Q: What does DD-PBE0 on HSE06 geometries give for substitutional C on the N site next to substitutional Hf on the Al site in wurtzite aluminium nitride (charge -1, spin 1/2, about Cs symmetry, nucleus: Al with 4 N at 1.85 to 1.90 Å, 5.32 Å from the atom with the most spin, mean of 2 alike) (remark: the sign means little, as η is near 1)?
A: The e²qQ/h of ²⁷Al is 3.01 MHz.

Q: What does PBEsol on HSE06 geometries give for substitutional Ca on the Al site next to interstitial Cu in α-aluminum(III) oxide (space group #167) (charge -1, spin 1/2, about C3 symmetry, nucleus: Al with 3 O at 1.78 Å and 1 Cu at 2.14 Å, with the most spin) (remark: this charge is never the stable one)?
A: The e²qQ/h of ²⁷Al is -9.84 MHz and the spin density integrated over the atom's Voronoi cell is 0.211 electrons.